First-principles data

Within rev-vdW-DF2//r2SCAN+rVV10, bare Pt(111) following chlorine adsorption, 15.0 × 10¹⁴ cm⁻² Cl added (0.80 nm² cell) (remark: a rebuilt layer, which a real surface needn't reach; r2SCAN+rVV10 missed its lab check on level shifts; r2SCAN+rVV10's magnetism here may be an artefact) is found to have a work function Φ of 7.01 eV and a ΔWF vs. unmodified surface of 1.08 eV.
A free-standing wire, 0.48 nm across and running along [001], of TiSi (titanium monosilicide) [Pnma] (6 atoms per repeat, as Ti3Si3) was studied in RPBE on rescaled r2SCAN geometries (remark: this method missed its lab check on elements' work functions; partly reconstructed from the ideal cut), where its work function equals 3.64 eV.
layer of F adatoms on the (100) surface of HfN with mixed Hf-N termination (1.03 nm² cell) was studied in rev-vdW-DF2 (remark: the surface itself rearranges; the program warned about an electronic state; may be far too high, as forms that rebuild the surface were set aside), where its electron work function at a surface coverage of 19.5 nm⁻² equals 6.50 eV and its adsorbate Bader charge, averaged over the adlayer, at 19.5 adsorbates/nm² equals -0.70 e.
Within rev-vdW-DF2, an adlayer of dmap on Al/Ni-terminated NiAl(110) (1.64 nm² cell, dmap: 1-dimethylamino-2-propoxide) is found to have an electron work function at a surface coverage of 0.6 nm⁻² of 3.79 eV, an adsorbate Bader charge, averaged over the adlayer, at 0.6 adsorbates/nm² of -0.94 e, an electron work function at a surface coverage of 1.2 nm⁻² of 3.12 eV, an adsorbate Bader charge, averaged over the adlayer, at 1.2 adsorbates/nm² of -0.93 e, an electron work function at a surface coverage of 1.8 nm⁻² of 2.86 eV and an adsorbate Bader charge, averaged over the adlayer, at 1.8 adsorbates/nm² of -0.97 e.
PF3(ads) on Rh(111) (1.01 nm² cell) was studied in rev-vdW-DF2, where its electron work function at a surface coverage of 1.0 nm⁻² equals 5.52 eV, its adsorbate Bader charge, averaged over the adlayer, at 1.0 adsorbates/nm² equals 0.08 e, its electron work function at a surface coverage of 2.0 nm⁻² equals 5.57 eV, its adsorbate Bader charge, averaged over the adlayer, at 2.0 adsorbates/nm² equals 0.08 e, its electron work function at a surface coverage of 3.0 nm⁻² equals 5.61 eV and its adsorbate Bader charge, averaged over the adlayer, at 3.0 adsorbates/nm² equals 0.09 e.
Within rev-vdW-DF2//r2SCAN+rVV10, initially bare Al(111), after adsorbing 21.8 F per nm² (0.83 nm² cell) (remark: a rebuilt layer, which a real surface needn't reach; r2SCAN+rVV10 missed its lab check on level shifts) is found to have a work function Φ of 4.50 eV and a ΔWF vs. unmodified surface of 0.25 eV.
initially bare cubic TaN(100), after replacing 7.8 N per nm² by O (0.77 nm² cell) was studied in rev-vdW-DF2//r2SCAN+rVV10 (remark: a rebuilt layer, which a real surface needn't reach; the starting surface has a lower form), where its work function Φ equals 5.46 eV and its ΔWF vs. unmodified surface equals 1.95 eV.
An inhibitor layer of butylphosphonic acid (bound by BuPO3H2 → PC4H10O3* + ½ H2) on bare tungsten(110) (1.48 nm² cell, 0.7 molecules per nm²) was studied in r2SCAN+rVV10, where its work function Φ equals 4.17 eV.
the NH3 adlayer on the Si-terminated C54 TiSi2(111) surface (1.36 nm² cell) was studied in rev-vdW-DF2 (remark: the surface itself rearranges; at best metastable in rev-vdW-DF2; a forced packing, past saturation), where its electron work function at a surface coverage of 5.1 nm⁻² equals 2.50 eV and its adsorbate Bader charge, averaged over the adlayer, at 5.1 adsorbates/nm² equals -0.06 e.
Within r2SCAN+rVV10, a full inhibitor layer of trichloro(propyl)silane (bound by Si(nPr)Cl3 → SiC3H7Cl* + 2 Cl*) on bare ruthenium(0001) (1.57 nm² cell, 1.3 molecules per nm²) (remark: the first product reacted further) is found to have a work function Φ of 4.51 eV.
Within rev-vdW-DF2, CH3C(ads) on θ-phase CuAl2(001), Al termination (1.46 nm² cell) is found to have an electron work function at a surface coverage of 0.7 nm⁻² of 4.05 eV, an adsorbate Bader charge, averaged over the adlayer, at 0.7 adsorbates/nm² of -1.98 e, an electron work function at a surface coverage of 2.7 nm⁻² of 4.06 eV and an adsorbate Bader charge, averaged over the adlayer, at 2.7 adsorbates/nm² of -2.03 e.
A free-standing 0.48 nm diameter [100] nanowire of IrAl [Pm-3m] (4 atoms per repeat, as Al2Ir2) was studied in PBEsol on rescaled r2SCAN geometries (remark: this method missed its lab check on elements' work functions), where its work function equals 4.27 eV.
Within RPBE on rescaled r2SCAN geometries, a free-standing 0.23 nm thick (110) film of Nb [Im-3m] (1 atomic layer) (remark: this method missed its lab check on elements' work functions) is found to have a work function of 4.46 eV.
Within RPBE on rescaled r2SCAN geometries, a free-standing wire, 0.58 nm across and running along [100], of RhAl (rhodium aluminide) [Pm-3m] (6 atoms per repeat, as Al3Rh3) (remark: this method missed its lab check on elements' work functions) is found to have a work function of 3.95 eV.
A free-standing 1.12 nm thick (110) film of Mo [Im-3m] (5 atomic layers, with 7.1 Cl atoms/nm² adsorbed in an ordered layer on the top face) was studied in PBEsol on rescaled r2SCAN geometries (remark: this method missed its lab check on elements' work functions), where its work function Φ averaged over both faces equals 4.57 eV.
Within DFT (r2SCAN), a free-standing wire, 0.78 nm across and running along [100], of ZrN (zirconium nitride) [Fm-3m] (18 atoms per repeat, as Zr9N9) (remark: this method missed its lab check on elements' work functions) is found to have a work function of 1.96 eV.
Within rev-vdW-DF2, an adlayer of atomic H on Si-terminated tetragonal WSi2(112) (1.24 nm² cell) (remark: the surface itself rearranges; may be far too high, as forms that rebuild the surface were set aside) is found to have an electron work function at a surface coverage of 23.3 nm⁻² of 4.64 eV and an adsorbate Bader charge, averaged over the adlayer, at 23.3 adsorbates/nm² of -0.56 e.
one Sr atom on free-standing pristine monolayer 1H-NbS2 (where it lands, in a periodic sheet of 48 atoms) was studied in rev-vdW-DF2, where its work function Φ from the vacuum level on the atom's side equals 4.40 eV.
A freestanding (100) thin film (t = 2.33 nm) of TiN (titanium nitride) [Fm-3m] (11 atomic layers) was studied in PBEsol on rescaled r2SCAN geometries (remark: this method missed its lab check on elements' work functions), where its work function equals 2.98 eV.
CH adsorbed on Al-terminated γ-TiAl(110) (1.37 nm² cell) was studied in rev-vdW-DF2, where its electron work function at a surface coverage of 0.7 nm⁻² equals 4.18 eV, its adsorbate Bader charge, averaged over the adlayer, at 0.7 adsorbates/nm² equals -1.84 e, its electron work function at a surface coverage of 2.2 nm⁻² equals 3.98 eV, its adsorbate Bader charge, averaged over the adlayer, at 2.2 adsorbates/nm² equals -1.85 e, its electron work function at a surface coverage of 4.4 nm⁻² equals 3.66 eV and its adsorbate Bader charge, averaged over the adlayer, at 4.4 adsorbates/nm² equals -1.80 e.
Within rev-vdW-DF2, an adlayer of NH3 on Si-terminated TaSi2(10-12) (1.53 nm² cell) is found to have an electron work function at a surface coverage of 0.7 nm⁻² of 4.34 eV, an adsorbate Bader charge, averaged over the adlayer, at 0.7 adsorbates/nm² of 0.05 e, an electron work function at a surface coverage of 2.6 nm⁻² of 3.11 eV, an adsorbate Bader charge, averaged over the adlayer, at 2.6 adsorbates/nm² of 0.00 e, an electron work function at a surface coverage of 3.9 nm⁻² of 2.90 eV and an adsorbate Bader charge, averaged over the adlayer, at 3.9 adsorbates/nm² of -0.03 e.
Cu lattice-matched in-plane to an Ag(110) substrate (2 monolayers) was studied in r2SCAN+rVV10 (remark: two layers have merged into one denser, buckled layer), where its work function Φ equals 4.63 eV, its minimum first-layer–substrate Ag distance equals 2.67 angstrom, its net Bader charge per atom of the first layer equals 0.01 e, its absolute Hirshfeld spin moment per atom of the top layer equals 0.00 Bohr magnetons and its top-layer d-band center, εd − EF equals -2.26 eV.
Within r2SCAN+rVV10, W lattice-matched in-plane to an Pt(111) substrate (1 monolayer) (remark: the slab's magnetism may be an artefact) is found to have a work function Φ of 5.66 eV, a minimum first-layer–substrate Pt distance of 2.67 angstrom, a net Bader charge per atom of the first layer of 0.41 e, an absolute Hirshfeld spin moment per atom of the top layer of 0.00 Bohr magnetons and a top-layer d-band center, εd − EF of -0.05 eV.
a layer of adsorbed acetylacetonate ligands on the Co/Si-terminated CoSi2(110) surface (1.21 nm² cell, acac: acetylacetonate) was studied in rev-vdW-DF2, where its electron work function at a surface coverage of 3.3 nm⁻² equals 3.06 eV, its adsorbate Bader charge, averaged over the adlayer, at 3.3 adsorbates/nm² equals -1.91 e, its electron work function at a surface coverage of 4.9 nm⁻² equals 3.88 eV and its adsorbate Bader charge, averaged over the adlayer, at 4.9 adsorbates/nm² equals -0.83 e.